DFT results

With HSE06 hybrid DFT, we obtain for Nb5Mo [P-3m1, No. 164] a theoretical bandgap energy of 0.00 eV.
With AM05, we obtain for Nb2RuIrO8 [Imm2, No. 44] (+1.5% biaxial strain in the (001) plane) an electronic DOS in a window of about ±0.4 eV centered on the Fermi energy of 0.327 states/eV per atom, a spin polarisation in the vicinity of the Fermi level of -18.51 % and a highest spin moment of any atom of 0.402 μ_B.
With AM05, we obtain for HfZrIr6B [F-43m, No. 216] a theoretical bandgap energy of 0.00 eV.
Calculations on CTe2 [Pbcn] with rVV10 yield a cell volume per atom of 33.7 Å3/atom.
With DFT (PBEsol), we obtain for LaPd2Al2 [P4/nmm] (+1% biaxial strain in the (001) plane) an electronic DOS in a window of about ±0.2 eV centered on the Fermi energy of 0.673 states/eV per atom.
With r2SCAN meta-GGA, we obtain for Ti4TaCrSi4 [P3m1, No. 156] a net magnetization of 0.35 μ_B/atom.
Calculations on Mg2Ga2Sn3 [P-1, No. 2] with HSE06 hybrid DFT yield a ΔEf of 0.02 eV atom⁻¹.
With DFT (PBEsol), we obtain for MgZnO2 [Cm] (-0.8% biaxial strain in the (001) plane) an electron band mass of 0.26 m_0.